Calculations on Y3RhPd2InSn2 in Amm2 with SevenNet-0 (machine-learned potential) (remark: doubtful: it relaxed to a cell whose proportions differ from the given one's by over 8%) yield a ΔH$_{f}$ of -0.92 eV per atom.
Calculations on Pt$_{4}$ZnAu$_{3}$ in Fmm2 with r2SCAN yield a ΔH$_{f}$ of -0.09 eV per atom.
Calculations on a 2D sheet of GeS in P6$_{3}$mc (1-layer) with PET-OMat-S (machine-learned potential) (remark: doubtful: it includes the strain energy of another functional's geometry) yield a ΔH$_{f}$ of -0.22 eV per atom.
With PET-OMat-S (machine-learned potential), we obtain for Fe3Co2Ni in P3m1 (remark: not the ground state) a ΔH$_{f}$ of 0.05 eV per atom.
With PET-OMAD-S (machine-learned potential), we obtain for AgAuCuSn in P2$_{1}$/m a ΔH$_{f}$ of -0.04 eV per atom.
With MACE-MPA-0 (machine-learned potential), we obtain for CdHg2Te3 in Cc a ΔH$_{f}$ of -0.29 eV per atom.
Calculations on NiAlP in F-43m with PBEsol yield a ΔH$_{f}$ of -0.58 eV per atom.
Calculations on Sr3Al2Si2 in Immm with r2SCAN yield a ΔH$_{f}$ of -0.49 eV per atom.
With LDA, we obtain for Ga$_{2}$Al$_{2}$BN$_{5}$ in Imm2 (remark: doubtful: it includes the strain energy of another functional's geometry) a ΔH$_{f}$ of -1.15 eV per atom.
With LDA, we obtain for NbPtCu3Ni in R3m (remark: doubtful: it includes the strain energy of another functional's geometry) a ΔH$_{f}$ of -0.22 eV per atom.
Calculations on Mg$_{4}$AuZn$_{3}$ in R$\bar{3}$m with r2SCAN+SOC (remark: doubtful: it includes the strain energy of another functional's geometry) yield a ΔH$_{f}$ of -0.22 eV per atom.
With r2SCAN, we obtain for Ti$_{4}$CrN$_{4}$ in I4/m a ΔH$_{f}$ of -1.62 eV per atom.
With SevenNet-l3i5 (machine-learned potential), we obtain for VWMoRu in F-43m a ΔH$_{f}$ of -0.12 eV per atom.
Calculations on In$_{2}$Sb$_{2}$Ga$_{2}$Te$_{9}$ in C2/m with SOGGA (remark: doubtful: it includes the strain energy of another functional's geometry) yield a ΔH$_{f}$ of -0.16 eV per atom.
Calculations on GeSi$_{8}$C in R3m with mBEEF (remark: doubtful: it includes the strain energy of another functional's geometry) yield a ΔH$_{f}$ of 0.20 eV per atom.
With PET-OMAD-S (machine-learned potential), we obtain for ZrAg$_{2}$ in I4/mmm a ΔH$_{f}$ of -0.09 eV per atom.
Calculations on Pb4AsI5 in C2/m with PBEsol yield a ΔH$_{f}$ of -0.63 eV per atom.
With HSE06, we obtain for TaPt in Pmma (remark: doubtful: it includes the strain energy of another functional's geometry) a ΔH$_{f}$ of -0.77 eV per atom.
With HSE06+D3(BJ), we obtain for BrI5IrLi2 in Cm, monoclinic a ΔH$_{f}$ of -0.99 eV per atom.
With r2SCAN, we obtain for Mn3SiC in I4/mcm (remark: doubtful) a ΔH$_{f}$ of -0.17 eV per atom.
Calculations on LaYInGa in P4mm with r2SCAN+SOC yield a ΔH$_{f}$ of -0.65 eV per atom.
Calculations on Ra$_{4}$Mg$_{4}$Sb$_{3}$PH$_{4}$ in P3m1 with r2SCAN+rVV10 (remark: doubtful: it includes the strain energy of another functional's geometry) yield a ΔH$_{f}$ of -0.86 eV per atom.
Calculations on K$_{2}$Na$_{2}$ThO$_{4}$ in C2/m with HSE06 yield a ΔH$_{f}$ of -2.16 eV per atom.
With r2SCAN+SOC, we obtain for BaPdIn in C2/m (remark: doubtful: it includes the strain energy of another functional's geometry) a ΔH$_{f}$ of -0.69 eV per atom.
With r2SCAN+rVV10, we obtain for Ta$_{2}$V$_{4}$FeIr in Pm a ΔH$_{f}$ of -0.24 eV per atom.
Calculations on La$_{3}$PtCu in C2/m with HSE06 (remark: doubtful: it includes the strain energy of another functional's geometry) yield a ΔH$_{f}$ of -0.57 eV per atom.
Calculations on Mg5AgSn4 in P4/mmm with OFR2 (remark: doubtful: it includes the strain energy of another functional's geometry) yield a ΔH$_{f}$ of -0.09 eV per atom.
With LDA, we obtain for Ti$_{4}$CoSn in P4/mcc (remark: doubtful: it includes the strain energy of another functional's geometry) a ΔH$_{f}$ of -0.20 eV per atom.
Calculations on Pt$_{8}$SeS$_{7}$ in P1 with r2SCAN yield a ΔH$_{f}$ of -0.49 eV per atom.
Calculations on TaMo2 in P4/mmm with SevenNet-0 (machine-learned potential) yield a ΔH$_{f}$ of -0.19 eV per atom.
With PET-OMAD-S (machine-learned potential), we obtain for IrPt$_{3}$B$_{8}$ in Fmm2 a ΔH$_{f}$ of 0.09 eV per atom.
With HSE06, we obtain for RuNiSi in Pnma a ΔH$_{f}$ of -0.59 eV per atom.